DFT results

4H-SiC (P63mc), C on Si's site, 4H polytype, charge 0, on the Si site with 4 C at 1.88 to 1.89 Å | DFT-r2SCAN (remark: such values missed their lab check) | initial-state ΔBE(C 1s) vs. defect-free crystal (single atom at r = 0.0 Å from defect center): 3.60 eV | initial-state E_B(defective) − E_B(pristine) for C 1s, averaged over 4 atoms 1.7 Å from the defect center: 0.79 eV | initial-state ΔBE(C 1s) vs. defect-free crystal (single atom at r = 3.2 Å from defect center): -0.12 eV | initial-state E_B(defective) − E_B(pristine) for C 1s, averaged over 2 atoms 4.7 Å from the defect center: 0.11 eV